[PET-MAD-S 1.6 (machine-learned potential)] wurtzite AlN in P63mc, (10-10) surface, 16.2 Å film: surface energy = 2.36 J/m2
[PBEsol] tetragonal NbTiC2 in P4/mmm: density of states within about 0.4 eV of the Fermi level = 0.298 states/eV per atom
[RPBE] (110) B2 RhFe surface in Pm-3m, 6.3 Å thick layer: work function = 4.52 eV
[PBE+D3(BJ)] 2H-SnS2 in P-3m1, freestanding sheet, 2L: mean distance to the nearest neighbour = 2.585 Å, height between the outermost atoms = 8.782 Å, mean spacing of the layers = 5.814 Å
[rev-vdW-DF2] Ge2SeTe in P21/m, sheet, 1 layer: ionization potential = 4.48 eV
[PBEsol] In3Al5P8 in Cm, Sb substituting for P (site 8 of 8), 1 in 16: calculated widest gap near the Fermi level = 1.161 eV, calculated gap between filled and empty levels = 1.161 eV
[HSE06@PBE] (110) zinc blende CdSe surface in F-43m, 11.0 Å thick layer: calculated band gap = 1.91 eV [experiment: bulk CdSe (zincblende, F-43m): band gap = 1.67 eV]
[LDA] (110) B2 MoW surface, 8.9 Å thick layer: calculated band gap = 0.00 eV
[r2SCAN] (10-10) rhombohedral GaScN2 surface in R-3m, 4.5 Å thick layer: surface energy = 2.39 J/m2
[LDA] (11-20) rhombohedral Ga2In2PAs3 surface in R3m, 6.1 Å thick layer: calculated band gap = 0.24 eV
[PBE+rVV10L] (001) monoclinic TaLuO4 surface in P2/c, 7.9 Å thick layer (remark: doubtful: it includes the strain energy of another functional's geometry): surface energy = 1.61 J/m2
[PBE] triclinic MoTiW2Si8 in P-1: density of states within about 0.4 eV of the Fermi level = 0.287 states/eV per atom, energy of mixing from WMoSi4 and WTiSi4 in the C2/m structure = -1.663 meV/atom
[PBE] (110) chalcopyrite ZnGeP2 surface, 7.8 Å thick layer: mean distance to the nearest neighbour = 2.325 Å, distance between the film's outermost nuclei = 6.513 Å, shortest distance between two atoms = 2.251 Å
[GLLB-SC] cubic SnZrSr2O6 in Fm-3m: calculated band gap = 7.72 eV
[r2SCAN] (001) α-SrSi2 surface, 8.1 Å thick layer: work function = 3.58 eV
[SCAN] hexagonal Co3Ti3SiGe2 in P-6: density of states within about 0.4 eV of the Fermi level = 0.604 states/eV per atom, spin polarisation near the Fermi level = 1.57 %, largest spin moment on one atom = 0.698 μB